Simulation summary

At the r2SCAN on r2SCAN+rVV10 geometries level, a Cl atom (bonded to Zn of the surface; accepting 2 H bonds from O) of reacted MoO2Cl2 (split into ClHMoO3 (with OH from the slab, with no bond to the surface) and Cl (on Zn)) on hydroxylated wurtzite ZnO(10$\bar{1}$0) slab with surface densities of 3.0 terminal OH, 3.0 bridging OH and 3.0 H$_{2}$O per nm² (surface concentration Γ = 0.75 nm⁻²) (remark: other products may be lower) shows an atoms-in-molecules (AIM) charge on Cl in the ground state of -0.68 e, a Bader charge on Cl in the core-hole state, including the charge of the hole of 0.04 e and a core-hole-induced increase in the adsorbate's Bader electron count (overestimates CT) of 0.24.